Calculated properties

Calculations on Hf2WS2Se4 in P3m1, no. 156 (+1.2% uniaxial strain along [1-100]) with r2SCAN+rVV10 yield an energy relative to the unstrained cell of 1.221 meV/atom and a uniaxial stress, positive in tension of 1.559 GPa.